Relaxed structures from a DFT study of RuCp2 adsorbed on θ-TaN(0001), with a full layer of NH in the places of the next N

They can include metastable forms and reference structures, such as a clean host or a free molecule. Learned potentials proposed many of the starting structures, and made any amorphous part.

A slab (C10H22N48RuTa48), relaxed in r2SCAN+rVV10 with the first 36 atoms held:
129
Lattice="10.1499 0 0 -5.0749 8.79 0 0 0 32" pbc="T T F"
Ta 0 0 5
Ta 5.075 0 5
Ta 2.537 1.465 5
Ta 7.612 1.465 5
Ta 0 2.93 5
Ta 5.075 2.93 5
Ta -2.537 4.395 5
Ta 2.537 4.395 5
Ta 0 5.86 5
Ta 5.075 5.86 5
Ta -2.537 7.325 5
Ta 2.537 7.325 5
N 3.383 0 6.44
N 8.458 0 6.44
N 0.846 1.465 6.44
N 5.921 1.465 6.44
N -1.692 2.93 6.44
N 3.383 2.93 6.44
N 0.846 4.395 6.44
N 5.921 4.395 6.44
N -1.692 5.86 6.44
N 3.383 5.86 6.44
N -4.229 7.325 6.44
N 0.846 7.325 6.44
Ta 0 0 7.88
Ta 5.075 0 7.88
Ta 2.537 1.465 7.88
Ta 7.612 1.465 7.88
Ta 0 2.93 7.88
Ta 5.075 2.93 7.88
Ta -2.537 4.395 7.88
Ta 2.537 4.395 7.88
Ta 0 5.86 7.88
Ta 5.075 5.86 7.88
Ta -2.537 7.325 7.88
Ta 2.537 7.325 7.88
N 3.382 -0.001 9.313
N 8.458 -0.001 9.312
N 0.845 1.465 9.313
N 5.92 1.464 9.312
N -1.692 2.93 9.313
N 3.382 2.929 9.312
N 0.845 4.395 9.313
N 5.921 4.395 9.312
N -1.692 5.86 9.314
N 3.383 5.859 9.313
N -4.229 7.324 9.313
N 0.845 7.324 9.313
Ta 2.535 1.464 10.77
Ta 7.611 1.464 10.768
Ta -0.002 2.93 10.77
Ta 5.074 2.929 10.768
Ta -2.538 4.395 10.771
Ta 2.536 4.394 10.77
Ta -0.001 5.859 10.773
Ta 5.075 5.858 10.77
Ta -2.538 7.324 10.773
Ta 2.537 7.323 10.77
Ta -0.002 8.788 10.768
Ta 5.074 8.789 10.77
N 3.381 0 12.175
N 0.843 1.467 12.174
N 5.92 1.464 12.171
N 3.381 2.929 12.173
N 8.455 2.929 12.175
N 0.844 4.395 12.178
N 5.921 4.392 12.174
N -1.691 5.862 12.182
N 3.385 5.858 12.175
N 0.846 7.324 12.175
N 5.92 7.324 12.177
N 3.382 8.788 12.173
Ta 10.148 0 13.634
Ta 2.53 1.466 13.637
Ta 7.609 1.46 13.634
Ta -0.007 2.932 13.638
Ta 5.071 2.925 13.633
Ta -2.536 4.399 13.639
Ta 2.537 4.394 13.636
Ta 5.078 5.854 13.637
Ta 2.539 7.319 13.636
Ta -0.003 8.787 13.626
Ta 0 5.861 13.653
Ta -2.539 7.327 13.651
N 3.392 0.015 14.87
N 8.457 0.001 14.87
N 0.843 1.468 14.871
N 5.92 1.465 14.867
N 3.385 2.93 14.87
N 8.451 2.927 14.869
N 0.851 4.387 14.872
N 5.92 4.387 14.869
N -1.693 5.862 14.884
N 3.385 5.86 14.871
N 0.852 7.34 14.872
N 5.908 7.327 14.869
H 8.467 0.009 15.883
H 3.485 0.076 15.875
H 0.845 1.47 15.884
H 5.924 1.474 15.879
H 3.389 2.939 15.882
H 8.416 2.917 15.879
H 0.892 4.325 15.881
H 5.925 4.338 15.878
H -1.709 5.859 15.898
H 3.384 5.866 15.884
H 5.826 7.33 15.876
H 0.878 7.446 15.878
H 0.383 5.934 16.994
H -2.745 7.824 17.02
H 6.079 5.552 17.542
H -0.9 3.666 17.626
C 0.177 5.591 17.997
C -2.961 7.438 18.005
C -0.514 4.385 18.332
C 6.49 6.222 18.282
Ru -1.64 6.088 19.1
C 0.531 6.247 19.215
H 1.066 7.181 19.301
C -2.607 8.036 19.253
H 2.997 0.178 19.382
C 6.414 6.068 19.7
C -0.588 4.296 19.756
H 5.94 5.253 20.225
H -1.049 3.499 20.319
C 0.058 5.448 20.302
C -3.085 7.189 20.3
H 0.172 5.674 21.351
H -2.977 7.366 21.359

A slab (C10H22N48RuTa48), relaxed in r2SCAN+rVV10 with the first 36 atoms held:
129
Lattice="10.1499 0 0 -5.0749 8.79 0 0 0 32" pbc="T T F"
Ta 0 0 5
Ta 5.075 0 5
Ta 2.537 1.465 5
Ta 7.612 1.465 5
Ta 0 2.93 5
Ta 5.075 2.93 5
Ta -2.537 4.395 5
Ta 2.537 4.395 5
Ta 0 5.86 5
Ta 5.075 5.86 5
Ta -2.537 7.325 5
Ta 2.537 7.325 5
N 3.383 0 6.44
N 8.458 0 6.44
N 0.846 1.465 6.44
N 5.921 1.465 6.44
N -1.692 2.93 6.44
N 3.383 2.93 6.44
N 0.846 4.395 6.44
N 5.921 4.395 6.44
N -1.692 5.86 6.44
N 3.383 5.86 6.44
N -4.229 7.325 6.44
N 0.846 7.325 6.44
Ta 0 0 7.88
Ta 5.075 0 7.88
Ta 2.537 1.465 7.88
Ta 7.612 1.465 7.88
Ta 0 2.93 7.88
Ta 5.075 2.93 7.88
Ta -2.537 4.395 7.88
Ta 2.537 4.395 7.88
Ta 0 5.86 7.88
Ta 5.075 5.86 7.88
Ta -2.537 7.325 7.88
Ta 2.537 7.325 7.88
N 3.383 0 9.313
N 0.846 1.464 9.313
N 5.92 1.464 9.313
N -1.692 2.929 9.312
N 3.383 2.929 9.313
N 0.845 4.395 9.312
N 5.921 4.394 9.313
N -1.692 5.86 9.313
N 3.383 5.86 9.312
N -4.229 7.325 9.313
N 0.845 7.324 9.313
N 3.383 8.789 9.313
Ta 2.536 1.463 10.772
Ta 7.612 1.463 10.768
Ta -0.001 2.929 10.768
Ta 5.074 2.928 10.77
Ta 2.537 4.393 10.768
Ta 7.612 4.394 10.77
Ta -0.001 5.859 10.771
Ta 5.075 5.858 10.77
Ta -2.539 7.324 10.77
Ta 2.537 7.323 10.77
Ta -0.002 8.788 10.77
Ta 5.075 8.789 10.771
N 3.382 0 12.177
N 0.844 1.466 12.178
N 5.919 1.463 12.173
N 3.384 2.927 12.175
N 8.456 2.928 12.173
N 0.847 4.396 12.172
N 5.922 4.393 12.175
N -1.692 5.859 12.177
N 3.385 5.86 12.172
N 0.845 7.322 12.176
N 5.92 7.324 12.176
N 3.384 8.788 12.175
Ta 2.534 1.463 13.648
Ta 7.61 1.459 13.628
Ta -0.003 2.935 13.631
Ta 5.075 2.925 13.638
Ta -2.538 4.394 13.642
Ta 2.541 4.392 13.627
Ta -0.002 5.858 13.643
Ta 5.075 5.856 13.637
Ta -2.54 7.326 13.634
Ta 2.538 7.321 13.639
Ta -5.074 8.788 13.645
Ta -0.001 8.786 13.638
N 8.454 0.004 14.874
N 0.836 1.476 14.868
N 5.923 1.464 14.87
N 3.385 2.937 14.874
N 8.454 2.92 14.863
N 0.86 4.396 14.865
N 5.921 4.394 14.874
N -1.694 5.864 14.875
N 3.385 5.858 14.869
N -4.226 7.319 14.871
N 0.848 7.326 14.875
N -1.688 8.786 14.874
H 8.416 0.027 15.885
H 5.923 1.464 15.882
H 0.758 1.572 15.871
H 8.434 2.844 15.87
H 3.408 2.993 15.884
H 0.977 4.387 15.869
H 5.928 4.405 15.887
H -1.708 5.892 15.886
H 3.395 5.861 15.881
H -4.185 7.291 15.882
H 0.848 7.334 15.888
H -1.676 8.753 15.885
H -0.576 4.105 16.933
H 2.349 1.479 17.142
H -4.952 8.762 17.225
C 1.849 1.143 18.039
C -0.659 3.926 17.995
C 0.669 0.336 18.083
H 7.658 2.644 18.134
C -1.68 3.156 18.63
H 1.076 5.054 18.849
C 0.208 4.433 19.009
Ru 0.261 2.247 19.079
C 2.252 1.409 19.381
C 0.347 0.102 19.454
H 3.11 1.991 19.681
H 4.587 8.315 19.819
C -1.447 3.191 20.039
C 1.325 0.765 20.257
C -0.28 3.981 20.273
H 8.102 2.709 20.795
H 0.155 4.199 21.236
H 1.359 0.775 21.335
